DFT results

Mn1 Si2 Tb1 (Cmcm), partner: Al(001), face: (0 1 0) by PBEsol => DFT-PBEsol W_adh for the interface with Al(001) 1.75 J m-2